DFT results

Formula & Space group & Functional & Volume per atom [Å³ per atom] \\
\hline
Mg$_{7}$Zn$_{8}$AlOF$_{31}$ & Cmm2, #35 & r2SCAN+rVV10 & 11.0 \\